When B substituting for Si at the Σ11 (113)[1-10] symmetric tilt grain boundary in fluorite CoSi2 (one solute atom per 0.94 nm²) is calculated with RPBE (remark: not checked against measurements), the min E_seg vs. substitutional solute in bulk CoSi2 (E_seg < 0: segregation favored) is -1.06 eV.